DFT results

formula & space group & method & ratio of absorption cross-section to particle volume for a small sphere suspended in water at wavelengths of 400 to 700 nm [μm²/μm³] & ratio of absorption cross-section to particle volume for a small sphere suspended in water at wavelengths of 700 to 1350 nm [μm²/μm³] \\
\hline
UMn$_{2}$Si$_{2}$ & I4/mmm & r2SCAN & 15 & 4.9 \\
CeCu2Al5 & Immm & r2SCAN & 9.9 & 4.1 \\